Calculated properties

bare Cu(111) surface, ordered monolayer of the carboxylic acid C7H5F9O2 (R-COOH → RCOO* + ½ H2, R = 1H,1H,2H,2H-perfluorohexyl), grafting density 3.64 molecules/nm², 2 per simulation cell | rev-vdW-DF2 (remark: this kind of calculation missed its lab check; such changes were mostly too negative) | work function difference (coated minus uncoated): 1.06 eV
bare (0001)-oriented α-Al2O3 substrate, ordered monolayer of the carboxylic acid C11H5F17O2 (R-COOH → RCOO* + H*, R = 1H,1H,2H,2H-perfluorodecyl, H* on a surface anion), grafting density 2.56 molecules/nm², 1 per simulation cell | rev-vdW-DF2 (remark: this kind of calculation missed its lab check; such changes were mostly too negative) | work function change upon coating (vacuum level shift, no band bending): 0.37 eV